Relaxed structures from a DFT study of these cases:
- an S vacancy with added NH near the interface of amorphous Al2O3 on monolayer MoS2
- an S vacancy near the interface of amorphous Al2O3 on monolayer MoS2

They can include metastable forms and reference structures, such as a clean host or a free molecule. Learned potentials proposed many of the starting structures, and made any amorphous part.

A periodic cell (Al60H9Mo16NO94S31, charge +1, net moment 1 μB), relaxed in r2SCAN+rVV10:
211
Lattice="12.6898 0 0 0 10.9897 0 0 0 19.6064" pbc="T T T"
S 3.494 7.205 1.305
S 3.493 1.71 1.504
S 6.654 1.722 1.508
S 9.826 1.727 1.518
S 1.889 4.458 1.519
S 5.067 4.459 1.49
S 8.235 4.469 1.503
S 11.423 4.466 1.506
S 0.313 7.218 1.475
S 6.656 7.214 1.494
S 9.816 7.229 1.503
S 1.923 9.951 1.513
S 5.077 9.956 1.495
S 8.243 9.971 1.502
S 11.388 9.975 1.514
S 0.293 1.734 1.582
Mo 1.974 6.342 2.999
Mo 4.999 6.33 3.005
Mo 11.42 6.31 3.037
Mo 3.501 8.94 3.01
Mo 0.3 9.045 3.041
Mo 1.913 0.798 3.065
Mo 5.071 0.794 3.06
Mo 8.233 0.807 3.067
Mo 11.406 0.802 3.087
Mo 3.487 3.546 3.061
Mo 0.317 3.576 3.1
Mo 6.647 3.558 3.063
Mo 9.825 3.568 3.066
Mo 8.23 6.299 3.055
Mo 6.66 9.044 3.055
Mo 9.822 9.059 3.071
N 3.489 7.201 3.986
S 0.325 1.72 4.64
S 3.497 1.708 4.612
S 6.644 1.722 4.625
S 9.816 1.736 4.621
S 1.937 4.529 4.613
S 5.045 4.506 4.605
S 8.23 4.476 4.624
S 11.409 4.506 4.608
S 0.359 7.215 4.584
S 6.606 7.21 4.601
S 9.824 7.222 4.604
S 1.921 9.898 4.564
S 5.049 9.915 4.601
S 8.233 9.965 4.629
S 11.422 9.957 4.626
H 11.436 6.499 6.583
H 2.046 10.632 6.567
H 8.214 7.181 6.827
H 9.075 1.821 7.032
H 3.26 2.367 7.281
O 2.289 2.669 7.336
O 11.465 3.434 7.3
O 2.353 10.919 7.443
O 11.287 6.337 7.527
O 10.697 9.069 7.624
O 12.428 0.608 7.844
O 4.758 2.051 7.776
O 8.445 7.027 7.755
O 9.492 1.574 7.865
O 0.889 8.842 7.864
O 6.671 4.579 8.044
O 1.074 5.417 8.046
Al 11.271 1.958 8.14
O 3.886 4.803 8.116
Al 1.406 1.332 8.208
Al 12.059 4.781 8.152
Al 10.13 7.593 8.24
Al 12.123 9.822 8.224
Al 5.286 3.607 8.417
O 2.912 7.603 8.401
Al 2.222 4.071 8.48
Al 1.148 7.179 8.451
Al 2.684 9.445 8.493
O 4.604 9.902 8.46
O 5.7 7.159 8.625
Al 5.208 0.636 8.702
Al 7.164 6.08 8.662
Al 4.101 6.392 8.822
O 6.878 1.067 9.119
O 0.581 2.84 9.179
Al 8.585 1.382 9.411
Al 5.607 8.748 9.411
O 2.413 1.13 9.657
O 10.945 1.927 9.911
O 11.607 4.854 9.854
O 10.163 7.23 9.919
O 0.295 7.31 9.982
O 12.086 9.883 10.003
O 9.424 0.031 10.183
O 5.299 3.388 10.213
O 2.674 3.8 10.166
O 2.229 9.678 10.242
O 6.977 9.344 10.278
O 7.669 6.189 10.354
O 4.91 0.567 10.51
Al 1.671 2.412 10.649
O 8.07 2.559 10.649
O 3.79 6.156 10.561
Al 11.813 3.286 10.687
Al 11.278 0.277 10.812
Al 11.591 6.42 10.793
Al 6.248 1.926 10.887
O 4.721 8.575 10.921
Al 0.648 8.867 10.928
Al 3.183 0.182 10.976
Al 4.053 4.441 11.146
Al 8.31 10.102 11.146
O 0.214 0.923 11.373
Al 8.989 7.157 11.375
Al 3.509 7.552 11.675
O 0.536 3.25 11.832
Al 6.895 5.61 11.826
Al 5.692 9.947 11.8
O 9.252 8.837 11.901
O 7.112 0.173 12.03
O 10.599 3.537 12.031
O 2.663 1.684 12.137
Al 8.882 3.12 12.081
O 10.299 6.226 12.118
O 1.832 7.926 12.123
O 12.636 5.706 12.244
O 5.374 4.962 12.323
O 12.121 8.406 12.307
O 3.972 10.37 12.441
O 10.706 10.839 12.505
O 5.92 2.279 12.652
O 7.76 4.311 12.71
O 2.932 4.373 12.657
O 7.797 6.798 12.782
Al 0.804 1.541 12.908
Al 1.06 4.43 13.103
Al 10.992 4.937 13.116
Al 0.54 7.163 13.143
Al 10.659 9.133 13.102
O 8.872 1.803 13.22
O 6.261 9.013 13.229
O 4.073 7.125 13.35
Al 3.262 2.701 13.641
Al 10.372 1.055 13.719
Al 7.135 1.245 13.656
Al 6.137 3.814 13.726
O 1.468 0.03 13.783
Al 3.204 10.813 13.901
Al 3.449 5.584 14.044
O 12.055 1.554 14.081
O 1.526 2.854 14.137
Al 8.159 5.731 14.15
O 1.622 5.879 14.146
Al 4.973 8.379 14.217
O 12.238 4.353 14.31
O 9.689 4.806 14.335
O 4.385 3.88 14.517
O 9.519 8.637 14.514
O 3.789 1.287 14.684
O 12.169 7.151 14.663
O 6.605 5.251 14.84
Al 7.547 9.136 14.799
O 7.006 10.899 14.837
O 6.931 2.615 14.853
O 11.767 9.736 14.853
O 3.706 9.48 14.956
Al 0.305 10.949 15.09
O 9.838 0.428 15.228
Al 12.644 2.832 15.392
O 6.088 8.237 15.548
Al 0.111 5.647 15.678
O 3.701 5.87 15.839
O 8.508 6.569 15.764
Al 10.163 7.144 15.802
Al 12.602 8.37 15.984
Al 9.964 4.354 16.063
Al 10.079 9.806 16.058
O 10.859 2.824 16.234
O 1.186 9.638 16.212
O 0.552 1.289 16.253
Al 4.469 4.33 16.292
Al 4.135 1.43 16.439
O 11.065 5.688 16.412
O 0.729 4.118 16.484
Al 2.925 9.521 16.536
O 8.304 9.622 16.47
Al 7.079 2.751 16.621
Al 7.143 5.507 16.636
O 1.027 7.005 16.631
Al 7.121 0.018 16.684
Al 9.907 1.403 16.695
O 3.402 3.002 16.845
O 8.394 4.131 16.812
O 10.973 8.367 16.781
O 5.79 1.313 16.914
O 5.961 4.084 17.085
Al 2.696 6.615 17.138
O 3.055 0.194 17.227
O 8.221 1.437 17.167
Al 5.627 8.077 17.239
O 3.69 8.142 17.352
O 10.637 0.005 17.488
Al 2.013 3.813 17.635
Al 1.397 0.776 17.686
O 6.371 6.643 17.723
O 6.006 9.787 17.733
H 11.41 10.872 18.075
O 2.682 5.276 18.22
H 5.487 10.23 18.415
O 1.544 2.352 18.566
O 0.369 10.834 18.712
H 0.531 9.922 18.954
H 0.99 2.365 19.369

A periodic cell (Al60H9Mo16NO94S31, charge +2), relaxed in r2SCAN+rVV10:
211
Lattice="12.6898 0 0 0 10.9897 0 0 0 19.6064" pbc="T T T"
S 3.615 7.128 1.304
S 3.611 1.624 1.523
S 6.783 1.643 1.536
S 9.95 1.65 1.544
S 2.014 4.375 1.547
S 5.19 4.374 1.516
S 8.362 4.392 1.534
S 11.546 4.389 1.535
S 0.43 7.14 1.504
S 6.788 7.137 1.518
S 9.943 7.154 1.536
S 2.028 9.872 1.528
S 5.207 9.877 1.523
S 8.374 9.895 1.527
S 11.505 9.895 1.542
S 0.408 1.647 1.61
Mo 2.096 6.264 3.024
Mo 5.124 6.253 3.022
Mo 3.619 8.863 3.022
Mo 2.028 0.711 3.083
Mo 5.197 0.715 3.08
Mo 8.361 0.728 3.094
Mo 11.523 0.72 3.115
Mo 0.442 3.492 3.124
Mo 3.61 3.458 3.084
Mo 6.768 3.478 3.088
Mo 9.952 3.49 3.095
Mo 8.359 6.226 3.082
Mo 11.543 6.233 3.068
Mo 0.416 8.966 3.066
Mo 6.793 8.968 3.077
Mo 9.944 8.98 3.103
N 3.61 7.12 3.957
S 3.618 1.618 4.628
S 6.77 1.642 4.646
S 2.06 4.441 4.628
S 5.168 4.425 4.62
S 11.537 4.429 4.635
S 0.476 7.136 4.602
S 6.733 7.135 4.614
S 9.955 7.144 4.636
S 2.041 9.814 4.579
S 5.176 9.835 4.614
S 0.443 1.635 4.659
S 9.941 1.657 4.652
S 8.356 4.399 4.65
S 8.36 9.889 4.66
S 11.539 9.875 4.659
H 2.304 10.543 6.558
H 8.316 6.88 6.758
H 9.221 2.061 7.143
H 5.28 9.711 7.183
H 3.293 2.301 7.253
O 2.315 2.568 7.282
O 11.349 3.498 7.277
O 2.43 10.746 7.503
O 10.434 9.144 7.64
O 4.825 2.038 7.703
O 11.562 6.553 7.681
O 8.484 6.858 7.711
O 12.407 0.59 7.805
O 0.566 8.825 7.788
O 9.593 1.63 7.918
O 6.651 4.538 7.986
O 1.01 5.307 8.007
O 3.824 4.785 8.067
Al 11.937 4.862 8.1
O 5.313 9.941 8.123
Al 1.413 1.248 8.158
Al 11.422 2.063 8.232
Al 10.155 7.549 8.197
O 2.681 7.576 8.234
Al 11.869 9.88 8.214
Al 0.621 7.07 8.254
Al 5.24 3.624 8.377
Al 2.155 4.012 8.415
O 5.618 7.112 8.53
Al 2.154 9.246 8.468
Al 7.121 6.034 8.624
Al 5.408 0.714 8.661
Al 3.925 6.426 8.723
O 0.51 2.719 9.045
O 6.977 1.216 9.212
Al 5.739 8.655 9.379
Al 8.722 1.52 9.482
O 2.36 1.098 9.626
O 11.523 4.842 9.844
O 10.06 7.263 9.91
O 10.912 1.979 9.988
O 0.195 7.312 9.975
O 11.988 9.9 9.993
O 2.584 3.745 10.107
O 9.424 0.086 10.228
O 5.241 3.368 10.168
O 2.097 9.638 10.186
O 7.558 6.24 10.33
O 7.008 9.305 10.323
O 4.881 0.398 10.354
O 3.692 6.175 10.476
Al 1.557 2.357 10.601
O 8.12 2.695 10.697
O 4.639 8.619 10.739
Al 11.676 3.368 10.786
Al 11.484 6.43 10.76
Al 3.137 0.138 10.884
Al 11.247 0.296 10.851
Al 6.332 2.015 10.872
Al 0.534 8.839 10.921
Al 3.96 4.449 11.07
Al 8.299 10.155 11.163
O 0.212 0.907 11.361
Al 8.913 7.226 11.362
Al 3.439 7.59 11.577
Al 5.637 9.998 11.692
O 0.467 3.258 11.792
Al 6.811 5.67 11.814
O 9.218 8.888 11.936
O 7.061 0.252 11.968
O 2.617 1.681 12.104
O 10.542 3.602 12.133
O 10.209 6.266 12.108
O 1.769 7.937 12.086
Al 8.836 3.211 12.184
O 12.544 5.721 12.237
O 5.293 4.983 12.255
O 12.067 8.436 12.325
O 3.893 10.353 12.356
O 10.675 10.878 12.537
O 5.889 2.325 12.609
O 2.859 4.395 12.594
O 7.677 4.389 12.743
O 7.709 6.863 12.77
Al 0.769 1.549 12.902
Al 0.997 4.45 13.071
Al 0.491 7.176 13.124
O 6.18 9.088 13.148
Al 10.62 9.167 13.133
Al 10.941 5.041 13.155
O 8.815 1.844 13.26
O 4.031 7.164 13.256
Al 7.069 1.282 13.638
Al 3.205 2.731 13.576
Al 10.321 1.092 13.74
Al 6.064 3.859 13.698
O 1.415 0.053 13.789
Al 3.154 10.85 13.824
Al 3.395 5.627 13.97
O 12.009 1.584 14.076
O 1.474 2.882 14.104
Al 8.069 5.795 14.148
O 1.573 5.91 14.095
Al 4.913 8.427 14.137
O 12.183 4.389 14.32
O 9.617 4.886 14.348
O 4.32 3.917 14.455
O 9.458 8.664 14.531
O 3.761 1.316 14.612
O 12.098 7.155 14.648
O 6.842 2.654 14.834
O 6.511 5.3 14.834
Al 7.5 9.167 14.778
O 11.715 9.749 14.841
O 6.967 10.929 14.807
O 3.639 9.512 14.89
Al 0.244 10.976 15.085
O 9.803 0.447 15.247
Al 12.587 2.861 15.381
O 6.026 8.271 15.478
Al 0.035 5.666 15.683
O 3.641 5.908 15.779
O 8.419 6.618 15.773
Al 10.083 7.171 15.815
Al 12.538 8.388 15.96
Al 9.893 4.388 16.064
Al 10.011 9.828 16.073
O 10.789 2.857 16.223
Al 4.419 4.371 16.224
O 1.114 9.668 16.222
O 0.487 1.316 16.254
Al 4.084 1.467 16.37
O 10.991 5.718 16.43
O 0.668 4.139 16.482
Al 2.866 9.555 16.471
O 8.236 9.655 16.471
Al 7.008 2.789 16.602
Al 7.064 5.547 16.629
O 0.967 7.028 16.604
Al 7.06 0.056 16.658
Al 9.848 1.437 16.701
O 3.35 3.039 16.779
O 8.318 4.169 16.803
O 10.917 8.395 16.782
O 5.728 1.346 16.885
O 5.886 4.121 17.069
Al 2.645 6.643 17.087
O 3.016 0.226 17.164
O 8.156 1.476 17.151
Al 5.555 8.118 17.173
O 3.628 8.18 17.297
O 10.573 0.041 17.518
Al 1.98 3.842 17.598
Al 1.368 0.798 17.663
O 6.288 6.695 17.705
O 5.928 9.829 17.683
H 11.334 10.924 18.112
O 2.632 5.314 18.188
H 5.323 10.304 18.264
O 1.544 2.376 18.552
H 0.471 9.894 18.766
O 0.421 10.852 18.771
H 0.99 2.399 19.349

A periodic cell (Al60H9Mo16NO94S31, charge +2), relaxed in r2SCAN+rVV10:
211
Lattice="12.6898 0 0 0 10.9897 0 0 0 19.6064" pbc="T T T"
S 3.619 7.009 1.284
S 3.607 1.505 1.51
S 6.784 1.524 1.516
S 9.951 1.533 1.522
S 2.02 4.258 1.531
S 5.189 4.254 1.501
S 8.361 4.272 1.515
S 11.548 4.269 1.514
S 0.432 7.019 1.48
S 6.787 7.017 1.499
S 9.942 7.033 1.513
S 2.028 9.757 1.502
S 5.206 9.758 1.497
S 8.373 9.778 1.505
S 11.506 9.781 1.517
S 0.414 1.531 1.593
Mo 2.099 6.146 3.002
Mo 5.125 6.134 3.005
Mo 11.543 6.114 3.046
Mo 3.618 8.746 3.001
Mo 0.42 8.849 3.036
Mo 2.024 0.587 3.071
Mo 5.199 0.592 3.059
Mo 8.364 0.61 3.074
Mo 11.524 0.607 3.093
Mo 3.61 3.339 3.072
Mo 0.445 3.376 3.106
Mo 6.768 3.358 3.069
Mo 9.952 3.371 3.074
Mo 8.358 6.108 3.062
Mo 6.79 8.85 3.055
Mo 9.943 8.861 3.077
N 3.611 7.006 3.937
S 0.443 1.519 4.642
S 3.618 1.492 4.613
S 6.771 1.52 4.625
S 9.943 1.538 4.635
S 2.06 4.327 4.61
S 5.171 4.306 4.604
S 8.357 4.28 4.63
S 11.537 4.311 4.612
S 0.478 7.019 4.576
S 6.734 7.019 4.595
S 9.955 7.026 4.613
S 2.039 9.689 4.566
S 5.176 9.717 4.59
S 8.36 9.769 4.636
S 11.539 9.759 4.63
H 3.009 0.057 6.798
H 8.341 6.871 6.753
H 0.86 9.124 6.764
H 9.239 2.265 7.204
H 3.303 2.317 7.272
O 2.314 2.572 7.267
O 11.351 3.582 7.316
O 2.319 10.752 7.407
O 0.532 8.889 7.644
O 10.414 9.19 7.648
O 4.758 2.007 7.747
O 11.626 6.637 7.673
O 8.504 6.857 7.707
O 12.372 0.647 7.801
O 9.575 1.741 7.938
O 6.628 4.551 7.993
O 1.062 5.362 8.014
O 3.816 4.786 8.067
Al 11.974 4.955 8.102
Al 1.399 1.261 8.155
Al 10.177 7.577 8.183
O 2.697 7.657 8.241
Al 11.822 9.964 8.217
Al 11.421 2.139 8.258
Al 0.761 7.139 8.263
Al 5.227 3.61 8.384
Al 2.145 4.007 8.419
O 4.674 9.891 8.435
Al 7.111 6.056 8.617
O 5.601 7.131 8.569
Al 2.872 9.432 8.56
Al 5.266 0.64 8.721
Al 3.918 6.425 8.719
O 0.545 2.755 9.022
O 6.897 1.121 9.141
Al 8.602 1.485 9.418
Al 5.648 8.693 9.41
O 2.388 1.124 9.62
O 11.576 4.926 9.847
O 10.092 7.304 9.897
O 0.253 7.416 9.934
O 10.993 2.018 10.022
O 12.043 9.954 9.964
O 2.573 3.771 10.12
O 9.428 0.126 10.184
O 5.221 3.39 10.173
O 2.222 9.687 10.194
O 7.588 6.246 10.315
O 6.978 9.371 10.259
O 4.895 0.566 10.498
O 3.662 6.198 10.475
Al 1.546 2.377 10.594
O 8.042 2.65 10.655
Al 11.284 0.344 10.839
Al 11.667 3.454 10.794
Al 11.534 6.529 10.761
Al 6.231 1.98 10.879
O 4.697 8.589 10.883
Al 0.623 8.918 10.891
Al 3.151 0.239 10.974
Al 3.952 4.472 11.075
Al 8.295 10.18 11.114
Al 8.927 7.242 11.339
O 0.282 0.89 11.364
Al 3.454 7.578 11.63
O 0.449 3.269 11.795
Al 6.82 5.681 11.793
Al 5.653 10.001 11.769
O 9.211 8.916 11.893
O 7.077 0.235 11.999
O 2.628 1.725 12.114
Al 8.801 3.203 12.116
O 10.493 3.673 12.095
O 10.25 6.347 12.112
O 1.791 7.987 12.1
O 5.296 5.01 12.244
O 12.578 5.762 12.213
O 12.083 8.467 12.27
O 3.918 10.395 12.417
O 10.69 10.902 12.506
O 5.88 2.336 12.63
O 2.858 4.425 12.608
O 7.678 4.396 12.72
O 7.723 6.874 12.744
Al 0.781 1.573 12.908
Al 0.995 4.477 13.063
Al 10.926 5.083 13.141
Al 0.498 7.219 13.111
Al 10.619 9.181 13.087
O 8.821 1.864 13.227
O 6.204 9.08 13.211
O 4.026 7.165 13.311
Al 7.079 1.305 13.645
Al 3.21 2.757 13.597
Al 10.322 1.11 13.716
Al 6.073 3.882 13.695
O 1.431 0.083 13.804
Al 3.167 10.865 13.882
Al 3.38 5.637 14.01
O 12.008 1.61 14.059
O 1.472 2.909 14.104
Al 8.067 5.83 14.139
O 1.563 5.929 14.112
Al 4.913 8.427 14.185
O 12.174 4.418 14.291
O 9.616 4.939 14.342
O 4.322 3.946 14.47
O 9.466 8.693 14.505
O 3.754 1.349 14.649
O 12.112 7.199 14.627
O 6.863 2.685 14.836
O 6.515 5.328 14.825
Al 7.484 9.195 14.784
O 11.722 9.781 14.83
O 6.952 10.961 14.822
O 3.642 9.522 14.935
Al 0.247 0.014 15.087
O 9.796 0.479 15.223
Al 12.582 2.892 15.368
O 6.023 8.292 15.524
Al 0.05 5.703 15.655
O 3.627 5.918 15.819
O 8.411 6.661 15.766
Al 10.079 7.203 15.796
Al 12.538 8.42 15.952
Al 10.017 9.857 16.044
Al 9.899 4.424 16.051
O 0.482 1.348 16.248
O 10.791 2.889 16.203
Al 4.423 4.388 16.242
O 1.111 9.702 16.236
Al 4.083 1.494 16.406
O 11.001 5.756 16.404
O 0.668 4.171 16.461
Al 2.861 9.574 16.513
O 8.244 9.685 16.459
Al 7.021 2.82 16.603
Al 7.07 5.581 16.628
O 0.966 7.063 16.6
Al 7.065 0.084 16.666
Al 9.852 1.466 16.68
O 3.35 3.069 16.811
O 8.329 4.206 16.798
O 10.914 8.425 16.764
O 5.735 1.379 16.901
O 8.166 1.506 17.149
O 5.898 4.15 17.07
Al 2.63 6.666 17.12
O 3.008 0.253 17.19
Al 5.557 8.142 17.215
O 3.623 8.198 17.34
O 10.587 0.071 17.484
Al 1.958 3.87 17.603
Al 1.349 0.818 17.663
O 6.295 6.712 17.726
O 5.941 9.857 17.709
H 11.328 10.944 18.101
O 2.582 5.341 18.223
H 5.361 10.331 18.314
O 1.506 2.4 18.547
H 0.449 9.902 18.741
O 0.407 10.86 18.767
H 0.961 2.423 19.349

A periodic cell (Al60H9Mo16NO94S31, charge +2), relaxed in r2SCAN+rVV10:
211
Lattice="12.6898 0 0 0 10.9897 0 0 0 19.6064" pbc="T T T"
S 3.772 6.936 1.42
S 5.354 4.19 1.547
S 0.578 6.939 1.533
S 6.944 6.939 1.549
S 2.18 9.696 1.541
S 5.355 9.7 1.542
S 3.76 1.45 1.558
S 6.933 1.456 1.582
S 10.103 1.452 1.597
S 2.168 4.196 1.572
S 8.52 4.194 1.589
S 11.694 4.194 1.583
S 10.096 6.949 1.581
S 8.523 9.703 1.573
S 11.661 9.7 1.582
S 0.569 1.461 1.652
Mo 2.223 6.063 3.049
Mo 3.772 8.716 3.044
Mo 2.189 0.523 3.121
Mo 5.336 0.529 3.118
Mo 8.508 0.535 3.143
Mo 3.763 3.29 3.112
Mo 6.919 3.294 3.134
Mo 10.108 3.289 3.149
Mo 5.305 6.049 3.057
Mo 8.504 6.029 3.13
Mo 11.699 6.037 3.121
Mo 0.584 8.769 3.089
Mo 6.927 8.776 3.104
Mo 10.097 8.78 3.14
Mo 11.683 0.525 3.157
Mo 0.598 3.31 3.165
N 3.767 6.944 4.141
S 0.65 6.949 4.64
S 2.21 9.615 4.609
S 5.312 9.646 4.646
S 0.608 1.447 4.69
S 10.1 1.449 4.694
S 3.764 1.452 4.664
S 6.908 1.453 4.688
S 8.504 4.204 4.694
S 11.696 4.225 4.668
S 2.22 4.278 4.657
S 5.318 4.251 4.661
S 6.868 6.946 4.654
S 10.103 6.948 4.676
S 8.499 9.685 4.686
S 11.704 9.667 4.684
H 3.757 6.943 5.16
H 1.845 10.63 6.569
H 8.272 7.056 6.772
H 9.121 2.41 7.222
H 3.234 2.393 7.275
O 2.252 2.692 7.286
O 11.316 3.631 7.305
O 2.261 10.951 7.379
O 10.514 9.239 7.637
O 4.696 2.103 7.735
O 11.611 6.683 7.663
O 8.479 6.972 7.713
O 12.327 0.718 7.787
O 0.726 8.979 7.818
O 9.467 1.818 7.898
O 6.612 4.628 7.991
O 1.035 5.42 8.018
Al 1.341 1.371 8.148
O 3.81 4.853 8.076
Al 11.964 5.001 8.108
Al 11.319 2.16 8.226
Al 10.188 7.637 8.183
Al 11.98 9.963 8.192
Al 0.749 7.229 8.271
O 2.704 7.641 8.256
Al 5.211 3.675 8.381
Al 2.143 4.106 8.428
Al 2.518 9.449 8.444
O 4.508 9.954 8.419
Al 7.085 6.144 8.614
O 5.574 7.199 8.573
Al 5.128 0.678 8.675
Al 3.914 6.476 8.758
O 6.792 1.151 9.102
O 0.463 2.824 9.074
Al 8.499 1.503 9.378
Al 5.495 8.792 9.37
O 2.316 1.164 9.615
O 11.518 4.944 9.838
O 10.06 7.336 9.89
O 10.893 2.035 9.983
O 0.209 7.4 9.973
O 11.991 9.993 9.98
O 9.333 0.143 10.143
O 2.551 3.81 10.124
O 5.19 3.452 10.172
O 6.859 9.423 10.236
O 2.136 9.721 10.207
O 7.56 6.27 10.315
O 4.815 0.624 10.479
O 3.635 6.224 10.505
Al 1.516 2.428 10.596
O 7.967 2.659 10.634
Al 11.648 3.444 10.742
Al 11.176 0.37 10.803
Al 11.488 6.532 10.755
Al 3.089 0.23 10.937
Al 6.152 1.993 10.856
O 4.621 8.624 10.892
Al 0.558 8.927 10.892
Al 3.922 4.51 11.091
Al 8.201 10.199 11.074
Al 8.88 7.253 11.318
O 0.163 0.963 11.355
Al 3.388 7.613 11.636
Al 5.592 10.016 11.75
O 0.411 3.303 11.794
Al 6.779 5.702 11.785
O 9.129 8.938 11.851
O 7.009 0.257 11.987
O 2.555 1.741 12.11
Al 8.758 3.215 12.078
O 10.46 3.669 12.06
O 10.193 6.351 12.1
O 1.728 8.011 12.125
O 12.519 5.777 12.228
O 5.259 5.035 12.263
O 12.012 8.489 12.281
O 3.872 10.429 12.41
O 10.612 10.923 12.485
O 5.819 2.361 12.619
O 2.811 4.449 12.617
O 7.644 4.413 12.702
O 7.677 6.895 12.742
Al 0.729 1.594 12.904
Al 10.528 9.201 13.038
Al 0.944 4.498 13.072
Al 10.88 5.075 13.116
Al 0.427 7.243 13.118
O 8.768 1.886 13.206
O 6.157 9.097 13.199
O 3.967 7.188 13.32
Al 7.028 1.325 13.619
Al 3.16 2.777 13.59
Al 10.269 1.133 13.702
Al 6.028 3.902 13.683
O 1.372 0.096 13.791
Al 3.111 10.887 13.869
Al 3.324 5.66 14.018
O 11.96 1.621 14.062
O 1.423 2.927 14.107
Al 8.034 5.838 14.123
O 1.504 5.949 14.127
Al 4.862 8.452 14.178
O 12.124 4.427 14.293
O 9.579 4.944 14.331
O 4.278 3.963 14.47
O 9.411 8.729 14.472
O 3.695 1.369 14.646
O 12.045 7.22 14.641
O 6.818 2.699 14.823
O 6.483 5.342 14.819
Al 7.447 9.206 14.762
O 6.908 10.974 14.801
O 3.598 9.55 14.931
O 11.668 9.814 14.861
Al 0.198 0.041 15.087
O 9.739 0.505 15.211
Al 12.54 2.91 15.369
O 5.979 8.31 15.512
Al 0.008 5.72 15.654
O 8.384 6.681 15.743
O 3.576 5.929 15.83
Al 10.061 7.207 15.773
Al 9.863 4.435 16.041
Al 12.489 8.447 15.961
Al 9.985 9.875 16.015
O 10.751 2.902 16.206
Al 4.386 4.403 16.235
O 1.07 9.725 16.241
O 0.446 1.37 16.252
Al 4.033 1.516 16.399
O 10.963 5.761 16.409
O 8.201 9.709 16.439
O 0.629 4.19 16.462
Al 2.82 9.596 16.509
Al 7.018 0.105 16.648
Al 6.979 2.841 16.59
Al 7.04 5.602 16.612
O 0.919 7.087 16.602
Al 9.805 1.482 16.67
O 3.311 3.094 16.819
O 8.29 4.223 16.786
O 10.856 8.437 16.761
O 5.688 1.399 16.883
O 8.118 1.524 17.141
O 5.862 4.173 17.065
Al 2.579 6.686 17.126
O 2.97 0.273 17.193
Al 5.515 8.164 17.203
O 3.582 8.217 17.338
O 10.544 0.088 17.47
Al 1.915 3.894 17.608
Al 1.308 0.835 17.668
O 6.272 6.742 17.713
O 5.899 9.879 17.696
H 11.273 10.959 18.098
O 2.519 5.37 18.244
H 5.308 10.362 18.284
O 1.466 2.42 18.552
H 0.419 9.914 18.737
O 0.393 10.871 18.789
H 0.961 2.439 19.378
